Simulation summary

## Li3CrH5 in Cm
DFT (r2SCAN) results
heat of formation: -0.28 eV/atom

## B2 Fe2 Y1 in No. 139, NM calculation
DFT (r2SCAN) results
heat of formation: -0.27 eV/atom

## nitrogen dioxide in No. 160
DFT (r2SCAN) results
heat of formation: -0.07 eV/atom

## P1 Ru2 Si1 in No. 26
DFT (r2SCAN) results
heat of formation: -0.64 eV/atom

## As1 Au3 Cs3 Sb1 in No. 160
r2SCAN+rVV10 results
heat of formation: -0.57 eV/atom

## Au1 Br4 Li1 in No. 15
HSE06+D3 results
heat of formation: -0.67 eV/atom

## Br4 Cu1 V1 in No. 2
r2SCAN+U+rVV10 results
heat of formation: -0.80 eV/atom

## Ba2MgUO6 in Fm-3m
hybrid DFT (HSE06) results
heat of formation: -3.17 eV/atom
experiment: formation enthalpy -3.3641 eV/atom (perovskite type, 298.15 K, solution calorimetry)

## La5OsAl3 in P63/mcm
DFT (PBE) results
heat of formation: -0.18 eV/atom

## Ba2 Na1 O6 Sc1 in No. 5
DFT (r2SCAN) results
heat of formation: -2.38 eV/atom

## Ca2SiB2O7 in C2/c
DFT (r2SCAN) results
heat of formation: -3.05 eV/atom

## Br5 Ir1 S1 in No. 2
r2SCAN+rVV10 results
heat of formation: -0.26 eV/atom

## FeCmO₃ in No. 62
r2SCAN+U results
heat of formation: -2.72 eV/atom

## Cl6 Co1 K2 Ni1 in No. 14
r2SCAN+U+rVV10 results
heat of formation: -1.52 eV/atom

## Be4 Pt4 Y1 in No. 137
DFT (r2SCAN) results
heat of formation: -0.84 eV/atom

## Fe1 Ga1 Mn2 O6 in No. 146
r2SCAN+U results
heat of formation: -1.92 eV/atom

## Co1 Mg1 Si1 in No. 63
DFT (r2SCAN) results
heat of formation: -0.26 eV/atom

## Ba5 Ca2 O11 Th2 in No. 139
DFT (r2SCAN) results
heat of formation: -3.20 eV/atom

## As1 K1 Mn3 Te2 in No. 12
DFT (r2SCAN) results
heat of formation: -0.71 eV/atom

## Cl6 Hg1 Pt1 in No. 146
r2SCAN+rVV10 results
heat of formation: -0.76 eV/atom

## Fe1 P1 Ta1 in No. 62
DFT (PBEsol) results
heat of formation: -0.97 eV/atom

## Li5SbSe4 in Immm
r2SCANh results
heat of formation: -1.11 eV/atom

## Cl1 Co1 S1 in No. 186
r2SCAN+rVV10 results
heat of formation: -0.71 eV/atom

## As2 Be2 Cu1 K1 in No. 166
HSE06+D3 results
heat of formation: -0.24 eV/atom